DFT results

Within r2SCAN+U, CdMn2O4Zn [#82] is found to have a heat of formation of -1.70 eV/atom. Within r²SCAN, PbTeO3 [P41] is found to have a heat of formation of -1.20 eV/atom. FeO8Pt2Sb [#44] was studied in r2SCAN+U, where its heat of formation equals -1.21 eV/atom. Ca3Mg6Si3Sn2 [#176] was studied in r²SCAN, where its heat of formation equals -0.40 eV/atom. Within optB86b-vdW, TiF2 (titanium difluoride) [#194] is found to have a heat of formation of -3.00 eV/atom. Na4MgWO6 [C2] was studied in r²SCAN, where its heat of formation equals -2.29 eV/atom. Within r²SCAN, CaHfNi2Sb2 [#115] is found to have a heat of formation of -0.76 eV/atom. HfTiSi [Fmmm] was studied in r²SCAN, where its heat of formation equals -0.71 eV/atom. BGeLiO3 [#173] was studied in HSE06, where its heat of formation equals -2.04 eV/atom. ZnGa2N2 [R-3m] was studied in r²SCAN, where its heat of formation equals -0.17 eV/atom. Within r²SCAN, GeIr3 [#140] is found to have a heat of formation of -0.10 eV/atom. IrSbSc [#216] was studied in r2SCAN+rVV10, where its heat of formation equals -0.95 eV/atom.